[DD-r²SCAN] 4H-silicon carbide, B–B defect pair (B_C–B_Si), lowest formation energy configuration for each q (remark: not checked against measurements): (1−/0) defect level above the top of the valence band = 1.52 eV, pressure coefficient of the (0/-1) charge transition level with respect to the valence band edge = -7 meV/GPa, pressure coefficient of the (0/-1) transition level relative to the conduction band, as depth below the CBM = 10 meV/GPa
[r²SCAN with HSE06 band edges] monoclinic hafnia, C replacing O, substitutional on Wyckoff letter e (multiplicity 4), CN(Hf) = 3, CN(O) = 1, overall mean neighbour distance 2.19 Å (remark: the host's gap may be too narrow): (0/1+) defect level above the top of the valence band = 2.88 eV, (0/1+) defect level below the bottom of the conduction band = 2.81 eV, (1−/0) defect level above the top of the valence band = 3.14 eV, (1−/0) defect level below the bottom of the conduction band = 2.54 eV, (2−/1−) defect level above the top of the valence band = 3.56 eV, (2−/1−) defect level below the bottom of the conduction band = 2.13 eV